Simulation summary

crystal, space group, system, measured, method, computed band-gap energy [eV]
InGaAlN3, P3m1, -, -, r²SCANh, 1.9
TeSe2, C2/m, -1.5% biaxial strain in the (100) plane, -, PBE0, 1.7
AlB4N5, I-4, -, -, TM, 3.9
Na4CuI5, Immm, -, -, mTASK, 2.8
C2F6S, P21/m, at 2 GPa, -, r²SCAN+rVV10, 5.3
TiTaW2Si2, Fmm2, -, -, r²SCAN, 0.0
CaFe2S4, I4/m, -, -, evGW0@r²SCAN, 3.5
Cs2SnCl4I2, I4/mmm, -, -, LDA, 0.6
ZrTiSi, P4/nmm, -, -, HSE06, 0.0
copper(III) fluoride, P6322, "-3% biaxial strain in the (10-10) plane, other dimensions held", -, sX-LDA, 0.5
Ta3Cr, P4/mmm, on the lattice of Ta3W, -, rSCAN, 0.0
Pb2SnS2Te, P-3m1, +2.4% uniaxial strain along [0001], -, HSE06, 0.4
SrCaMg3Ga, R3m, -, -, HSE03, 0.0
TaNbTiSnS8, P-1, -, -, r²SCAN+D3(BJ), 0.0
Y3PdAg2, P4/mmm, -, -, TPSS, 0.0
Sn3Ge2S10, P-3m1, -1.6% biaxial strain in the (0001) plane, -, r²SCAN+rVV10, 0.9
BiSnSbTe4, R3m, -, -, r²SCAN, 0.5
Ga5PAs4, I-4m2, -0.8% biaxial strain in the (001) plane, "GaP0.2As0.8 (alloy, F-43m): band gap = 1.67 eV (polycrystal, 1e+17 carriers per cm³, 300 K, direct, electroreflectance)", DD-RSH-CAM, 1.7
NbTi3C2N2, I4/mmm, -, -, PBEsol, 0.0
Mg3ZnO4, Cmmm, "+2% biaxial strain in the (001) plane, other dimensions held", -, HSE06, 4.9
calcium metagermanate perovskite, Pnma, -1.5% biaxial strain in the (100) plane, -, evGW0@PBEsol, 4.7
TaNi6Cd, P4/mmm, -, -, HISS+SOC, 0.0
Cs2PdH4, P42/mnm, "+3.6% uniaxial strain along [001], other dimensions held", -, HSE06, 4.1
SrGe2Cl6, C2/m, -, -, DD-r²SCANH, 4.8